Computed values

When a neutral C vacancy (site 1 of 3) in Ti8C5 [R-3m] (26-atom cell, C-rich) is calculated with PET-OMat-S (machine-learned potential), the ΔE<sub>f</sub> is 2.7 eV. We ran DFT (r2SCAN) on a neutral hydrogen interstitial (H<sub>i</sub>) in A15 Nb<sub>3</sub>Pb [Pm-3n, no. 223] (32-atom cell, Pb-rich) and found that its ΔE<sub>f</sub> is -0.2 eV.